{"formula": "N_O near the a-HfO2/a-In3GaZn2O8 interface", "case": "a-In3GaZn2O8 side of interface 1, d = 2.6 Å", "xc": "TASK", "remark": "one site in one model; a metastable level in HSE06; the glass itself may hold the carrier; includes a wider rearrangement of the stack; the same calculation in HSE06 missed its lab check", "(+2/+1) charge transition level above the a-In3GaZn2O8 VBM [eV]": 0.84, "(+1/0) charge transition level above the a-In3GaZn2O8 VBM [eV]": 0.26}
{"formula": "interstitial O near the interface of amorphous Al2O3 on amorphous In3GaZn2O8", "case": "3.4 Å into the amorphous In3GaZn2O8 from interface 2, bonded to 1 In + 1 O + 1 Zn at charge 0, bonded to 1 In + 2 Zn at charge -2", "xc": "HISS", "remark": "one site in one model; a metastable level in HSE06; the defect moves or rebonds away from this site; not converged with the cell's size; its depth differs with its charge; the same calculation in HSE06 missed its lab check", "(-1/-2) charge transition level above the a-In3GaZn2O8 VBM [eV]": 1.30}